Computed values

According to the RPA on the rivals' mixture (on r2SCAN's orbitals), tetragonal RbNiN2 (P4/mmm, no. 123) has an energy above the mixture of competing phases (RPA) of 119 meV atom⁻¹.

At the the RPA on the rivals' mixture (on r2SCAN's orbitals) level, LaSnBi (Cmcm) shows an energy above the mixture of competing phases (RPA) of -39 meV atom⁻¹.

At the the RPA on the rivals' mixture (on r2SCAN's orbitals) level, tetragonal Ag3Zn3In (I4mm, no. 107) shows an energy above the mixture of competing phases (RPA) of 27 meV atom⁻¹.

According to the RPA on the rivals' mixture (on r2SCAN's orbitals), orthorhombic IrPt3Ag4As (Amm2, no. 38) has an energy above the mixture of competing phases (RPA) of 132 meV atom⁻¹.

According to the RPA on the rivals' mixture (on r2SCAN's orbitals), orthorhombic ZnAlGeN3 (C222, no. 21) has an energy above the mixture of competing phases (RPA) of 42 meV atom⁻¹.

At the the RPA on the rivals' mixture (on r2SCAN's orbitals) level, trigonal BiRh3S6 (P-31c, no. 163) shows an energy above the mixture of competing phases (RPA) of 77 meV atom⁻¹.